DFT results

Formula; Symmetry; Case; Functional; Remark; Result
Ga2BP3; P3m1; neutral P vacancy (next to 1 B), 24-atom cell, from the pure elements; PET-OMat-S+D3(BJ) (machine-learned potential); -; formation energy 2.8 eV
Hf4ZnC2Sb; P-6m2; tantalum on the hafnium site (site 1 of 2), 1 out of 16; SOGGA; -; substitution energy 0.8 eV
intermetallic Co5Pt6Ni; Immm; -; PBEsol+DMFT; -; "largest lasting moment of a d shell in the paramagnet 1.278 μB; largest instantaneous moment of a d shell 1.797 μB; mass enhancement of the quasiparticles 2.684"
barium gold gallium germanide (Ba2AuGa3Ge4); P-4m2; neutral vacant gallium site (5-fold site), relative to the pure elements, supercell of 30 atoms; HSE06; doubtful: it includes the strain energy of another functional's geometry; formation energy 1.2 eV